- potassium silver vanadium selenide (K2AgVSe4) in Fddd: r²SCAN+rVV10 net moment 0.00 μB per atom
- hafnium tungsten oxide (HfW2O8) in P213: r²SCANh net moment 0.00 μB per atom
- cesium silver fluoride (CsAgF2) in P4/mmm: HSE06 (remark: or more) hole mass in HSE06, in the heaviest direction 50 mₑ
- Tl2SiTe3 in P-1, temperature: 600, bands: hse06, carriers: electrons, doping: 19: perturbation theory (r²SCAN) electronic permittivity, as AMSET was given it 9.7
- Cu2CdGeSe2S2 in C2: HSE06 theoretical band gap 1.27 eV
- ScTiH4 in R-3m: r²SCAN+rVV10 volume 7.9 Å³ per atom
- chromium oxide (CrO2) in Pnma: r2SCAN energy of formation -2.11 eV per atom [experiment: CrO2 (P42/mnm): formation enthalpy = -590 kJ/mol (298 K)]
- magnesium titanium oxide (MgTi3O) in P4/mmm: r2SCAN bulk modulus 119 GPa